DFT results

With r2SCAN+rVV10, we obtain for the (010) Ba2MgAsP surface in Cmc21 a specific surface energy of 0.78 J/m^2. With r²SCAN, we obtain for the (20-21) TaMo4N3 surface in P-6m2 a specific surface energy of 2.91 J/m^2. With r²SCAN, we obtain for the (100) CdTiN2 surface in Pna21 a specific surface energy of 1.58 J/m^2. Calculations on the (001) LuS2 surface in C2/m with r2SCAN+rVV10 yield a specific surface energy of 0.41 J/m^2. With r²SCAN, we obtain for the (132) CaAlTiN3 surface in Cmcm a specific surface energy of 0.82 J/m^2. Calculations on the (101) BeB2S4 surface in P42/m with r²SCAN yield a specific surface energy of 0.07 J/m^2. With r²SCAN, we obtain for the (001) BaYAlTiO6 surface in Cm a specific surface energy of 1.31 J/m^2. With r2SCAN+rVV10, we obtain for the (111) TaRu3C surface in Pm-3m a specific surface energy of 2.35 J/m^2.